First-principles data

TaSnSe4 (space group P-3m1) by rev-vdW-DF2 => formation enthalpy -0.51 eV per atom
HfMnIrSn (space group F-43m) by MACE-MPA-0 (machine-learned potential) (remark: without LO-TO splitting) => highest-frequency Γ mode without LO–TO splitting 180 cm⁻¹